When La2PtN2 in I4/mmm is calculated with r2SCAN meta-GGA, the heat of formation is -1.4 eV atom⁻¹.
We ran HSE06 hybrid DFT on TiTa2W8 in C2/m and found that its electronic DOS in a window of about ±0.4 eV centered on the Fermi energy is 0.457 states/eV per atom.
We ran PET-OMat-S (machine-learned potential) on Co$_2$PdSi$_2$ in #127 and found that its lowest zone-center optical phonon frequency (negative if imaginary) is 40.84 cm-1.
When the (100) surface of Sc2Te3 in Fddd (8.1 Å film) is calculated with HSE06 hybrid DFT, the E$_{surf}$ is 0.7 J/m².
When Cd substituting for Fe in L10 NiFe in P4/mmm (1 in 16) is calculated with r2SCAN meta-GGA, the electronic DOS in a window of about ±0.4 eV centered on the Fermi energy is 0.584 states/eV per atom, the spin polarisation near the Fermi level is -55.49 %, the M$_{tot}$ per cell is 52.54 μB and the largest atomic spin magnetic moment is 2.916 μB.
When the point defect V$_{\mathrm{Ru}}^{0}$ in LaRuSn in #12 (36-atom supercell, referenced to the pure elements) is calculated with MACE-MPA-0 (machine-learned potential), the energy of formation is 0.3 eV.
We ran PBEsol+DMFT on FeRuPd$_2$Ni$_4$B$_4$ in #38 and found that its largest persistent d-electron local moment in the paramagnet is 1.732 μB, its maximum instantaneous local moment of a d shell is 2.316 μB and its quasiparticle mass enhancement is 2.301.
When the (010) surface plane of Sc$_3$GeTe$_2$ in #15 (6.0 Å thin film) is calculated with r2SCAN meta-GGA, the ⟨d$_{NN}$⟩ is 2.780 angstrom, the slab thickness d between the centres of the outermost atoms is 4.481 angstrom and the shortest interatomic distance d$_{min}$ is 2.671 angstrom.
We ran DD-r²SCANH on Cd$_5$ZnS$_3$Se$_3$ in #146 and found that its theoretical largest energy gap near the Fermi level is 2.189 eV and its theoretical electronic gap between occupied and empty levels is 2.189 eV.
When a sheet of GeSb2Te4 is calculated with DFT-LDA (remark: doubtful), the ionization energy is 5.3 eV.
When the (010) surface plane of Mg$_2$C$_3$ in #12 (9.3 Å thin film) is calculated with r²SCAN+rVV10 (remark: doubtful: it includes the strain energy of another functional's geometry), the E$_{surf}$ is 1.0 J/m².
When the (110) surface of Mn2CoZn in P4mm (4.0 Å film) is calculated with HISS (remark: doubtful: it includes the strain energy of another functional's geometry), the E$_{surf}$ is 0.4 J/m².
When the (10-11) surface plane of Au$_2$Ni$_3$Sn$_2$ in #166 (11.0 Å thin film) is calculated with DFT (PBEsol), the E$_{surf}$ is 1.4 J/m².
When the point defect V$_{\mathrm{In}}^{0}$ in InGaTe$_3$ in #1 (30-atom supercell, referenced to the pure elements) is calculated with r2SCAN meta-GGA, the energy of formation is 2.0 eV.
When the point defect He$_{\mathrm{i}}^{0}$ in TiMn$_2$ in #227 (supercell of 24 atoms, under manganese-rich conditions) is calculated with r2SCAN meta-GGA (remark: doubtful: the cells may be in different spin or electronic states, so their differences needn't come from the stated change), the energy of formation is 3.2 eV.
When the point defect Zr$_{\mathrm{Hf}}^{0}$ (next to 6 N) in Hf$_2$Zr$_3$C$_2$N$_3$ in #8 (30 atoms per supercell) is calculated with DFT (PBEsol), the electronic DOS in a window of about ±0.4 eV centered on the Fermi energy is 0.234 states/eV per atom.
We ran r2SCAN meta-GGA on Hf$_4$TaMo$_3$Ge$_4$ in #6 and found that its atomic volume is 17 Å^3/atom.
When the point defect V$_{\mathrm{Sc}}^{0}$ (site 1 of 2) in MgSc$_2$HfO$_6$ in #146 (40-atom supercell, referenced to the pure elements) is calculated with HSE06 hybrid DFT (remark: doubtful: it includes the strain energy of another functional's geometry), the energy of formation is 13.6 eV.
We ran r2SCAN meta-GGA on the point defect V$_{\mathrm{Cd}}^{0}$ (site 3 of 5) in Cd$_5$STe$_4$ in #8 (30 atoms per supercell) and found that its average displacement of first-nearest-neighbor atoms away from the defect site is -0.256 angstrom and its maximum change in position of a host atom is 0.288 angstrom.
When an atomically thin sheet of Ge$_2$Sb$_4$STe$_7$ in #6 (2-layer stack) is calculated with MS1, the theoretical E$_{gap}$ is 0.0 eV.
We ran GAM on Y$_3$Cu$_4$Si$_2$ in #12 and found that its electronic DOS in a window of about ±0.2 eV centered on the Fermi energy is 0.538 states/eV per atom.
When Be$_4$CdTe$_5$ in #119 is calculated with HSE06 hybrid DFT, the atomic volume is 25 Å^3/atom.
We ran DFT (PBEsol) on a (100) film of Ti2Pt (about 8 Å thick) and found that its electronic DOS in a window of about ±0.2 eV centered on the Fermi energy is 1.193 states/eV per atom.
When the point defect Bi$_{\mathrm{S}}$ (site 5 of 6) in HgZn$_5$S$_6$ in #156 (1 in every 24 substituted) is calculated with r2SCAN meta-GGA, the ΔE$_{sub}$ is 3.7 eV.